{"formula": "inward O transport at the tetragonal MoSi2(110) surface terminated by both Mo and Si", "case": "oxygen coverage 1.9 nm⁻², from the most favorable site on the surface to the most favorable one at most 2.15 Å beneath it", "xc": "rev-vdW-DF2 + harmonic transition-state theory", "remark": "not checked against measurements", "decimal logarithm of the rate constant k in reciprocal seconds at 200 °C": -9.9, "decimal logarithm of the rate constant k in reciprocal seconds at 300 °C": -5.9, "decimal logarithm of the rate constant k in reciprocal seconds at 400 °C": -3.1}
{"formula": "the reaction Rh(acac)(CO)2* → Rh(acac)(CO)* + CO* on Rh(111) precovered with 6.4 CH3 per nm²", "case": "1.57 nm² cell, acac: acetylacetonate", "xc": "rev-vdW-DF2", "remark": "this method missed its lab check on clean surfaces' barriers; any barrier to entering the layer is left out", "apparent activation energy relative to the gas-phase reactant [eV]": -2.34}
{"formula": "In-Ga-Zn oxide (amorphous, 5:1:3 metal atomic ratio)", "case": "O atom (bonded to 4 In; 3.31 Å from the defect) at interstitial H (charge +1; as a hydroxyl; nearest metals In at 2.5 Å, In at 2.6 Å, Zn at 2.6 Å, In at 2.7 Å and Zn at 2.7 Å)", "xc": "DFT-r2SCAN", "remark": "not checked against measurements; a learned potential made the glass; without the cell's charged background, about 0.2 eV higher per unit of positive charge; with the core hole its sign may differ", "initial-state O 1s core-level binding energy shift relative to the O average in the defect-free film [eV]": 0.32, "ΔE_B(O 1s, initial state) with respect to the same site in the defect-free cell [eV]": 0.27}
{"formula": "amorphous In-Ga oxide (In:Ga = 1:5)", "case": "O atom (neighbours Ga at 1.85 Å (which has 4 O), Ga at 1.87 Å (3 O), Ga at 1.92 Å (4 O); 2.62 Å from the defect) at an O vacancy holding two H (charge 0; as two H on metals; the missing O was bonded to 3 Ga; nearest metals Ga at 1.9 Å, Ga at 2.0 Å, Ga at 2.1 Å, Ga at 3.7 Å and Ga at 3.9 Å)", "xc": "DFT-r2SCAN", "remark": "such values missed their lab check; a learned potential made the glass", "NQCC C_Q for ¹⁷O [MHz]": 5.48, "quadrupolar asymmetry parameter η_Q": 0.25}
{"formula": "magnesium-doped Si3Ge (P-4m2) containing 7.5×10²⁰ cm⁻³ of substitutional Mg_Ge (6.25% of that sublattice)", "case": "ordered alloy, neutral dopants in a periodic supercell, undoped r2SCAN lattice parameters, without SOC", "xc": "HSE06 on r²SCAN geometries", "remark": "not checked against measurements; its carriers are neither clearly free nor bound; the valence band edge is ill-defined", "theoretical mean energy of the second-lowest minority-spin impurity band in the gap above the valence band edge [eV]": 0.41, "theoretical band bottom of the second-lowest minority spin impurity band in the band gap above the valence band maximum [eV]": 0.23, "theoretical maximum energy of the second-lowest minority-spin in-gap impurity band above the VBM [eV]": 0.52, "filling fraction of the second-lowest in-gap impurity band in the minority-spin channel [%]": 2, "on-site Mg weight of the second-lowest spin-minority impurity band within the band gap [%]": 5, "share of the second-lowest minority-spin intragap impurity band carried by the host atoms adjacent to the Mg dopant [%]": 31}
{"formula": "reaction Sc(Me-amd)3* + H* → Sc(Me-amd)2* + HMe-amd* on Sc/Si-terminated ScSi(010) (axes c < a < b)", "case": "HMe-amd: N,N'-dimethylacetamidine, Me-amd: N,N'-dimethylacetamidinate", "xc": "harmonic transition-state theory on RPBE//rev-vdW-DF2", "remark": "the saddle is only one stage's, and another may be higher; DFT didn't follow the whole path", "common logarithm of the rate constant of the forward reaction in s⁻¹ per site, at 200 °C and unit coverages": -4.1, "common logarithm of the rate constant of the forward reaction in s⁻¹ per site, at 300 °C and unit coverages": -1.1, "common logarithm of the rate constant of the forward reaction in s⁻¹ per site, at 400 °C and unit coverages": 1.0, "log10 k_b (s⁻¹ per site, unit coverages) at 300 °C": 1.9}
{"formula": "isolated cobalt adatom on the (111) surface of iridium subjected to 3% tensile biaxial strain", "xc": "transition-state theory on r²SCAN+rVV10", "remark": "not checked against measurements", "site-to-site jump frequency per path along the easiest direction at 25 °C [s⁻¹]": 7.6e+07, "site-to-site jump frequency per path along the easiest direction at 100 °C [s⁻¹]": 6.4e+08, "site-to-site jump frequency per path along the easiest direction at 250 °C [s⁻¹]": 7.2e+09, "site-to-site jump frequency per path along the easiest direction at 400 °C [s⁻¹]": 2.8e+10}
{"formula": "monoclinic Ga2O3", "case": "substitutional Ag on the Ga site (Ag_Ga), charge -1, spin 1/2, on the Ga site with 6 O at a mean 2.00 Å, about C1 symmetry, nucleus: Ga with 6 O at 1.90 to 2.09 Å, 3.08 Å from the atom with the most spin", "xc": "PBEsol on HSE06 geometries", "C_Q(⁶⁹Ga) [MHz]": 7.46, "Voronoi spin population of the atom [electrons]": 0.000}
{"formula": "α-cristobalite SiO2(101) with 4.9 single silanols per nm²", "case": "band of the Si-O stretch of O bonded to Hf and Si (mixed with the Hf-O stretch of O bonded to Hf and Si; one mode per cell) at the reacting site before the step O-HfBr3* + H2O → O-HfBr2(OH)* + HBr (earlier: HfBr4 binds at O-H and loses Br as HBr), 1.6 nm² cell", "xc": "rev-vdW-DF2", "mean length of the bonds involved in the stretch [Å]": 1.632}
{"formula": "In-Ga-Zn oxide (amorphous, 2:1:3 metal atomic ratio)", "case": "O atom (bonded to 2 In, 1 Ga and 1 Zn; 2.82 Å from the defect) at an O vacancy (charge 0; the missing O was bonded to 2 In and 1 Zn; nearest metals In at 1.7 Å, In at 2.2 Å, Zn at 2.4 Å, In at 3.0 Å and In at 3.1 Å)", "xc": "LAK on r²SCAN geometries", "remark": "such values missed their lab check; a learned potential made the glass; the sign means little, as η is near 1", "NQCC C_Q for ¹⁷O [MHz]": -2.65}
{"formula": "the reaction HCOOH* → HCOO* + H* on Ru(10-15) precovered with 8.9 O per nm²", "case": "1.35 nm² cell", "xc": "optB88-vdW//rev-vdW-DF2", "remark": "the same calculation in rev-vdW-DF2 missed its lab check on clean surfaces' barriers; the layer rearranges into a higher form than its reference, and a lower one may exist; the search may have missed a lower arrangement of the layer; any barrier to entering the layer is left out", "apparent activation energy relative to the gas-phase reactant [eV]": -0.11}
{"formula": "wurtzite GaN", "case": "Cd–F complex (Cd_Ga–F_N), charge 0, spin 1/2, about C1 symmetry, nucleus: N with 3 Ga at 1.89 to 1.91 Å and 1 Cd at 2.16 Å, 3.82 Å from the atom with the most spin", "xc": "DFT-HSE06", "remark": "this charge is never the stable one", "isotropic ¹⁴N hfcc [MHz]": 12.6, "dipolar hyperfine coupling T of ¹⁴N (A∥ = A_iso + 2T) [MHz]": 1.73, "¹⁴N NQCC [MHz]": -0.81, "electric field gradient asymmetry parameter": 0.19, "Voronoi spin population of the atom [electrons]": 0.036, "s-orbital spin population in the atom's PAW sphere [electrons]": 0.004}
{"formula": "the aqueous cleavage of the Sn-O bond of Sn(OH)3-OSn(OH)3 (a cluster model of SnO2) by water", "case": "4 further explicit waters, in pure water, hydrolysis", "xc": "r²SCAN-D4/SMD//B3LYP-D4", "remark": "this method missed its lab check; the metal has fewer neighbors than in many solids, so may react far more easily than its film; the metal may hold too few waters; ωB97M-V's barriers on metals are below measured ones; forms with a further bridge, which can be much lower, were left out", "base-10 logarithm of the per-bond Eyring rate (s⁻¹) in neat water at 25 °C": 6.0}
{"formula": "diamond-cubic Ge", "sg": "Fd-3m", "case": "Al on Ge's site next to interstitial F, at the measured lattice, charge -2, C3v symmetry, local vibrational mode: the 2nd highest of 2, 2-fold degenerate", "xc": "DFT-HSE06", "ω_harm (64-site cell, 1 k-point) [cm-1]": 397}
{"formula": "a-SiOₓ (x = 1.75, Si40O70 model)", "case": "one He atom, at one cell's bottleneck, in a ring of 10 Si and 9 O atoms, centred 2.19 Å from the nearest atom of the undisturbed glass, closest contact He to O 2.36 Å", "xc": "transition-state theory on r²SCAN+rVV10", "remark": "not checked against measurements; the glass is a bond-switching model; uncertain by an order of magnitude or more; a real film may be far more permeable", "common logarithm of that cell's permeation coefficient in mol/(m s Pa) for a dilute gas at 25 °C": -17.8, "common logarithm of that cell's permeation coefficient in mol/(m s Pa) for a dilute gas at 200 °C": -16.1, "common logarithm of that cell's permeation coefficient in mol/(m s Pa) for a dilute gas at 400 °C": -15.2, "common logarithm of that cell's permeation coefficient in mol/(m s Pa) for a dilute gas at 900 °C": -14.2}
{"formula": "an O vacancy with added 2 H near the interface of Al2O3 on cation-terminated In0.5Ga0.5As(001)", "case": "0.1 Å into the In0.5Ga0.5As from interface 1, the upper cation-terminated (001) face of In0.5Ga0.5As against Al2O3", "xc": "HISS", "remark": "one site in one model; one charge is only metastable; the passivant doesn't stay bonded at the defect; the same calculation in HSE06 missed its lab check", "(+4/+2) charge transition level above the VBM of In0.5Ga0.5As [eV]": -0.85, "(+3/+2) charge transition level above the VBM of In0.5Ga0.5As [eV]": -2.15}